DFT results

- ordered In0.6Ga0.4P0.4As0.6 (11-20) surface (R3m, no. 160), film 6.2 angstroms in thickness: r2SCAN meta-GGA surface energy σ 0.7 J/m2
- PtCrSb2 (10-10) surface (P-3m1, no. 164), film 3.6 angstroms in thickness: MACE-MPA-0 (machine-learned potential) surface energy σ 0.7 J/m2
- LaPdRuSn2 (I-4m2), (100) surface, 4.5 Å film: DFT (PBE) surface energy σ 0.8 J/m2
- MnP-type nickel monogermanide (001) surface, film 8.6 angstroms in thickness: PET-OMat-S (machine-learned potential) surface energy σ 1.2 J/m2